Calculated properties

Crystal & Symmetry & Method & Remark & Result \\
\hline
trigonal HgZnS2 & P3m1, no. 156 & DFT (PBEsol) & - & directionally averaged hole effective mass (harmonic mean) 0.172 m_e; arithmetic mean of the Voigt and Reuss shear moduli 22.31 GPa; isotropic Young's modulus in the Voigt–Reuss–Hill (VRH) scheme 60.18 GPa; elastic constant C11 91.16 GPa; elastic constant C12 50.85 GPa \\
orthorhombic Mg2GaAsN4 & Pmn21, no. 31 & DFT (PBEsol) & doubtful & directionally averaged hole effective mass (harmonic mean) 1.511 m_e \\
YInGa2N4 & I-4 & r2SCAN meta-GGA & - & directionally averaged hole effective mass (harmonic mean) 1.289 m_e \\
MgPb2S3 & Immm & HSE06 hybrid DFT & doubtful & directionally averaged hole effective mass (harmonic mean) 0.390 m_e \\
monoclinic NaIn2GaI4 & P2/m, no. 10 & TM & - & directionally averaged hole effective mass (harmonic mean) 0.236 m_e \\
trigonal MgCdHgSe3 & P3m1, no. 156 & DFT (PBEsol) & doubtful: the gap is so narrow that the bands may be inverted & directionally averaged hole effective mass (harmonic mean) 0.079 m_e \\
orthorhombic Cd2HgZnSe4 & Pmm2, no. 25 & r2SCAN meta-GGA & - & directionally averaged hole effective mass (harmonic mean) 0.188 m_e \\
LiNbO3-type MgTiO3 & R3c & SCAN & - & directionally averaged hole effective mass (harmonic mean) 1.907 m_e \\